Within revTPSS, Ta3W5 (Im-3m) is found to have a magnetic moment per atom of 0.00 μ_B/atom.

Within r²SCANh, Tl4Au6Se5 (P31m) is found to have a magnetic moment per atom of 0.00 μ_B/atom.